Simulation summary

Mo3Tc2Si3 in Ibam, spin-orbit: if heavy | anisotropic Eliashberg theory in r2SCAN | r2SCAN superconducting critical temperature from the anisotropic Eliashberg equations with any spin–orbit coupling (SOC) correction applied 12.6 K
Ag₂ZnIn₂S₅ in Cm, no. 8 | HSE | computed smallest direct gap 1.24 eV